Calculated properties

Ag1 Ga1 Sc1(1 0 0) (Immm, no. 71), film 6.7 angstroms in thickness
functional: HISS
theoretical energy gap: 0.0 eV

Mo2 S8 Sn1 V1 (P3m1, no. 156), substitutional Bi on the Mo site (site 1 of 2), site fraction 1/6
functional: MACE-MPA-0 (machine-learned potential)
remark: doubtful: it includes the strain energy of another functional's geometry
ΔE_sub: 5.1 eV

Al1 Ga2 Sb3 (Pmm2, no. 25), substitutional In on the Ga site (site 2 of 3), site fraction 1/8
functional: MACE-MPA-0+D3(BJ) (machine-learned potential)
ΔE_sub: 0.2 eV

Cd1 Mg1 Te4 Zn2 (Amm2, no. 38), substitutional Ga on the Zn site, site fraction 1/8
functional: r2SCAN+SOC
remark: doubtful: it includes the strain energy of another functional's geometry
ΔE_sub: 1.2 eV

Mg2ZnIn8 (P4/mmm), neutral O interstitial, 33-atom cell, from the pure elements
functional: N12
remark: doubtful: it includes the strain energy of another functional's geometry
energy of formation: -2.4 eV

platinum (Pt), (111) thin film, ~9 Å thick
functional: r2SCAN
mean density of states in a window of roughly ±0.2 eV centred on EF: 1.760 states/eV per atom

Ni2 Rh7 (P-31m, no. 162), substitutional Fe on the Ni site, site fraction 1/6
functional: MACE-MPA-0 (machine-learned potential)
ΔE_sub: -0.4 eV

Al2 Cu1 Pt3 (P4/mmm, no. 123), substitutional Zn on the Cu site, site fraction 1/4
functional: r2SCAN
mean density of states in a window of roughly ±0.4 eV centred on EF: 0.296 states/eV per atom